First-principles data

| crystal | space group | theory | result |
|---|---|---|---|
| Fe2Ni8Cu | C2/m | DFT (r2SCAN) | site-resolved magnetic moment (Fe) 3.10 μB; site-resolved magnetic moment (Cu) 0.06 μB |
| AuSn3Te4 | R3m | r²SCAN+rVV10 | ρλ along the worst axis 65.8 ×10⁻¹⁶ Ω m² |
| SrFeNiAs2 | I-4m2 | DFT (r2SCAN) | Ni-site V_zz -0.54 ×10²¹ V/m²; electric field gradient asymmetry η at the nickel nucleus 0.15; magnitude of C_Q(Ni) 2.12 MHz; Ni NQR frequency ν_NQR (highest line) 1.06 MHz; As-site V_zz 4.17 ×10²¹ V/m²; electric field gradient asymmetry η at the arsenic nucleus 0.95 |
| ZrCuZn2 | F-43m | DFT (r2SCAN) | interband ε_2 averaged over 800–2500 nm 9.0 |
| Ti2Ge | P4/nmm | DFT (r2SCAN) | Ti 3d electron count per atom (filled states) 2.9; centre of gravity of the occupied Ti 3d states with respect to the Fermi energy -1.58 eV; Ge 4s electron count per atom (filled states) 1.4; centre of gravity of the occupied Ge 4s states with respect to the Fermi energy -9.10 eV; Ge 4p electron count per atom (filled states) 3.3; centre of gravity of the occupied Ge 4p states with respect to the Fermi energy -2.98 eV |
| HfZrBiAs | P-6m2 | DFT (r2SCAN) | formation energy from the elements -0.85 eV atom⁻¹ |
| LaN | F-43m | DFT (r2SCAN) | first-neighbor distance r(La–N) 2.43 angstrom |
| Tb2Au5F21 | P-1 | DFT (r2SCAN) | Tb 5d electron count per atom (filled states) 0.9; occupied Tb 5d band center relative to the valence band maximum -3.82 eV; Au 5d electron count per atom (filled states) 8.6; occupied Au 5d band center relative to the valence band maximum -2.73 eV; F 2p electron count per atom (filled states) 5.5; occupied F 2p band center relative to the valence band maximum -2.84 eV |